First-principles data

Ru₅Fe₃ (space group P2/m) by DFT-r2SCAN → electronic density of states near the Fermi level (within about 0.4 eV) 1.072 states/eV per atom, highest spin magnetic moment among all atomic sites 2.908 μ_B
Zn₂Rh₄HfMg (space group P4/mmm), ordering with P4/mmm symmetry, 67% of pairs unlike by MACE-MPA-0 (machine-learned potential) → energy difference ΔE with respect to the P4/mmm arrangement having 100% dissimilar-atom pairs -17.66 meV atom⁻¹
Ag3AuHg2O8 (space group P-1), +1% uniaxial strain along [100] by DFT-r2SCAN → strain energy per atom 0.312 meV atom⁻¹, uniaxial normal stress (compression negative) 0.909 GPa
Al₃CoRu₄ (space group P4/mmm) by DFT-PBEsol (remark: not the ground state) → electronic density of states near the Fermi level (within about 0.4 eV) 0.914 states/eV per atom, highest spin magnetic moment among all atomic sites 0.890 μ_B
C₄H₅N₃O₅ (space group P1̄), (001)-plane biaxial strain: +1.5% by rVV10 → strain energy per atom 0.473 meV atom⁻¹, average in-plane stress (tensile positive) 0.530 GPa
SnMgSe₂ (space group P4/mmm) by SevenNet-0 (machine-learned potential) → atomic volume 25.0 Å³ per atom
Ni3CuAl4 (space group Pmmm) by PBEsol+DMFT → highest long-lived on-site d-electron moment in the paramagnetic (PM) phase 0.043 μ_B, maximum equal-time d-shell moment 0.935 μ_B, quasiparticle mass enhancement factor m*/mb 1.117
CdS (space group P3121) by ωB97X → theoretical Eg (direct) 6.617 eV; vs experiment: CdS (hexagonal, P63mc): band gap 2.53 eV
Li₁₀SiP₂Se₁₂ (space group P4₂mc), +1% [100] uniaxial strain by DFT-HSE06 → atomic volume 22.5 Å³ per atom
GaAgSeSO₈ (space group Cm) by DFT-HSE06 → strong-absorption onset (α = 10 μm⁻¹) 6.430 eV, spectral reflectance at 589 nm 7.161 %, index of refraction n for 589 nm light 1.731, extinction coefficient κ (λ = 589 nm) 0.000, index of refraction n for 193 nm light 2.047, extinction coefficient κ (λ = 193 nm) 0.145
Pd₆ZrLa (space group P4/mmm), -0.75% [100] uniaxial strain by DFT-r2SCAN → atomic volume 17.2 Å³ per atom
Ni₄VMg₃ (space group R3̄m), -1.6% [112̄0] uniaxial strain by DFT-r2SCAN → electronic density of states near the Fermi level (within about 0.2 eV) 0.752 states/eV per atom, strain energy per atom 1.550 meV atom⁻¹, uniaxial normal stress (compression negative) -2.214 GPa
Fe4N3 (space group I4/mmm), spins alternating (100) planes by rMS-RPBEl (remark: doubtful: it includes the strain energy of another functional's geometry) → E − EFM (reference started ferromagnetic) 21.59 meV per Fe atom
ferrous selenate (FeSeO₄) (space group Cmcm) by DFT-r2SCAN (remark: not the ground state) → ρ_calc 4.753 g/cm^3, mean nearest-neighbour distance 1.801 angstrom, lattice parameter a 6.391 angstrom, b-axis length 7.249 angstrom, c 5.996 angstrom, mean distance between the iron site and the 6 closest atoms 1.969 angstrom
SnZrSi₂O₈ (space group I4̄), (001)-plane biaxial strain: +1.5% by DFT-r2SCAN → out-of-plane strain normal to (001) -1.526 %
Ag₂BeGeTe₄ (space group Ama2), keeping the BeAg₂SnTe₄ lattice by DFT-HSE06 → theoretical energy gap 0.35 eV